ωB97M-V/SMD//B3LYP-D4 predicts that the first transition state of Al-N bond breaking in the aqueous etching of AlN by HCl (modeled with the AlCl₂(H₂O)-NHAl(OH)₂(H₂O) cluster) (3 further explicit waters, etchant at 1 mol/L, its parts already together, a path on which the metal first binds the new group; at this point: Al-Cl forms) has a Al-N Wiberg bond order (bond to the leaving group) of 0.45, an intrinsic atomic orbital charge on the central Al of 1.13 e, an intrinsic atomic orbital charge on the leaving N of -1.05 e and a Al-Cl Wiberg bond order (forming bond) of 0.36.